Calculated properties

With r²SCAN, we obtain for Zr2As (space group I4/mmm) (at 8 GPa) an average DOS within approximately ±0.2 eV of the Fermi level of 0.528 states/eV per atom.